Computed values

Calculations on MgTi3C [#221] (at the lattice parameters of MgZr3C) with MS-PBEl yield a DOS near EF (about ±0.2 eV) of 0.775 states/eV per atom.
With DFT-HSE06, we obtain for BaLa2CdS5 [I4/mcm] (on the lattice of BaLa2ZnS5) a theoretical bandgap energy of 1.99 eV.